DFT results

MoCrC2 (space group P-6m2) was studied in DFT-PBE, where its volumetric mass density equals 7.59 g/cm3, its E_hull (compound itself excluded from the hull) equals 92 meV/atom, its cohesive energy (E_coh) equals 6.56 eV per atom and its DOS at EF equals 0.27 per eV per atom.
Within DFT (r2SCAN), BaZnAs (space group Immm) is found to have a volumetric mass density of 5.54 g/cm3, an E_hull (compound itself excluded from the hull) of 75 meV/atom, a cohesive energy (E_coh) of 3.04 eV per atom and a DOS at EF of 0.25 per eV per atom.
rhombohedral F3Ni (space group No. 167) was studied in DFT (r2SCAN), where its volumetric mass density equals 4.51 g/cm3, its E_hull (compound itself excluded from the hull) equals 10 meV/atom, its cohesive energy (E_coh) equals 3.76 eV per atom and its DOS at EF equals 0.15 per eV per atom.
Ac2O7Ti2 (space group No. 36) was studied in DFT (r2SCAN), where its volumetric mass density equals 7.51 g/cm3, its E_hull (compound itself excluded from the hull) equals -23 meV/atom and its cohesive energy (E_coh) equals 6.94 eV per atom.
MnPSc (space group No. 62) was studied in DFT (r2SCAN), where its volumetric mass density equals 4.73 g/cm3, its cohesive energy (E_coh) equals 4.65 eV per atom and its DOS at EF equals 0.255 per eV per atom.
Co4Ta5Te6 (space group No. 164) was studied in r2SCAN+rVV10, where its volumetric mass density equals 9.22 g/cm3, its E_hull (compound itself excluded from the hull) equals 66 meV/atom, its cohesive energy (E_coh) equals 5.41 eV per atom and its DOS at EF equals 0.15 per eV per atom.
Within r2SCAN+U, LiMn3O6 (space group P2/m) is found to have a volumetric mass density of 3.66 g/cm3.
Within r2SCAN+rVV10, TcBr3 (space group P-62m) is found to have a volumetric mass density of 5.14 g/cm3 and an E_hull (compound itself excluded from the hull) of 40 meV/atom.
Within DFT-PBE, LuNi3Si2 (space group No. 191) is found to have a volumetric mass density of 8.22 g/cm3, an E_hull (compound itself excluded from the hull) of 35 meV/atom, a cohesive energy (E_coh) of 5.31 eV per atom and a DOS at EF of 0.65 per eV per atom.
Within DFT (r2SCAN), Li3O4U (space group No. 139) is found to have a volumetric mass density of 6.42 g/cm3, an E_hull (compound itself excluded from the hull) of -41 meV/atom and a cohesive energy (E_coh) of 5.51 eV per atom.
Cs2I6Mo (space group No. 38) was studied in r2SCAN+rVV10, where its volumetric mass density equals 4.88 g/cm3, its E_hull (compound itself excluded from the hull) equals 24 meV/atom and its cohesive energy (E_coh) equals 2.79 eV per atom.
Within DFT (r2SCAN), AsCaFe2P (space group No. 123) is found to have a volumetric mass density of 4.92 g/cm3, an E_hull (compound itself excluded from the hull) of 47 meV/atom, a cohesive energy (E_coh) of 4.20 eV per atom and a DOS at EF of 0.14 per eV per atom.